Calculated properties

formula & space group & functional & average of the 2 shortest interatomic distances from the N site [Å] \\
\hline
Ag$_2$CuN & C2/m & r²SCAN & 1.922 \\